First-principles data

| Formula | Space group | lab value | Functional | Result |
|---|---|---|---|---|
| KSc(SO4)2 | C2/m | KSc(SO4)2 (phase not stated): refractive index = 1.528 (single crystal, at 589 nm, in the basal plane, crystals regarded as uniaxial positive) | r2SCAN shifted to the HSE06 gap | refractive index along the b axis at 589 nm 1.58; refractive index at 589 nm in a direction 33° from the a axis 1.59; principal index of refraction at λ = 589 nm with vibration direction 37° from c 1.60 |
| SrCuAu | P-6m2 | - | r2SCAN | imaginary part of the interband dielectric function at 3 eV 8.1; imaginary part of the interband dielectric function at 5 eV 3.5 |
| AgHgVO4 | C2 | - | r2SCAN + spin-orbit coupling | r2SCAN+SOC band gap 1.63 eV |
| VS | Cmcm | - | r2SCAN | size of the S NMR quadrupolar coupling C_Q 1.19 MHz; maximum sulfur nuclear quadrupole resonance (NQR) frequency 0.643 MHz |
| Sc5SnTe5 | C2/m | - | r2SCAN+rVV10 | Drude plasma energy ħΩ_p 2.52 eV; rms electron group velocity at E_F 5.00 ×10⁵ m/s; electrical resistivity times electron MFP 39.4 ×10⁻¹⁶ Ω m²; ω_p,min 2.38 eV; highest plasma frequency ω_p in any direction 2.75 eV; ρ_0λ along the best axis 33.4 ×10⁻¹⁶ Ω m² |
| Mn2HfSe6 | C2/m | - | r2SCAN+rVV10 | hole effective mass perpendicular to the ab plane 0.48 m_0; hole mass along the a-axis 0.60 m_0; hole effective mass along the b axis 0.67 m_0 |
| SrCu4Si | Cmmm | - | r2SCAN | Re(ε) at 633 nm -7.3; imaginary part of the dielectric constant at a wavelength of 633 nm 9.8 |
| Cs2Ag2Cl5 | P4/mmm | - | r2SCAN+rVV10 | Ag–Cl nearest-neighbor distance 2.53 Å; Cs–Cl nearest-neighbor distance 3.45 Å |
| Ta2Cu | I4/mmm | - | r2SCAN | ⟨q_Bader⟩(Ta) 0.36 e; ⟨q_Bader⟩(Cu) -0.72 e |
| TiNi14Zn | P4/mmm | - | r2SCAN | formation enthalpy -0.1 eV per atom |
| Y2PdZn7 | P-4m2 | - | r2SCAN | wavelength of the dip in reflectivity 400 nm; reflectance at the dip 36 % |
| Zr4Ni3As8 | P-4m2 | - | r2SCAN | maximum ρλ over the transport axes 60.6 ×10⁻¹⁶ Ω m² |
| Cs3Ag2ZnF9 | P4/mmm | - | r2SCAN | Re(ε) at 633 nm 0.07; imaginary part of the dielectric constant at a wavelength of 633 nm 0.37 |
| TiCrPt6 | P4/mmm | - | r2SCAN | shear modulus μ 106 GPa; Young modulus 277 GPa; Poisson's ratio (μ) 0.31; density ρ 17.6 g/cm³; bulk modulus B 245 GPa; universal anisotropic index 0.22 |
| Ca2MgRh5Si2 | P4/mbm | - | r2SCAN | imaginary part of the interband dielectric function at 3 eV 7.7; imaginary part of the interband dielectric function at 5 eV 6.8 |
| Fr2EuF4 | I4/mmm | - | r2SCAN | EFG V_zz (Fr) -9.77 ×10²¹ V/m²; EFG asymmetry parameter η at the Fr site 0.00; EFG V_zz (Eu) -2.55 ×10²¹ V/m²; EFG asymmetry parameter η at the Eu site 0.00; size of the Eu NMR quadrupolar coupling C_Q 55.6 MHz; maximum europium nuclear quadrupole resonance (NQR) frequency 16.7 MHz |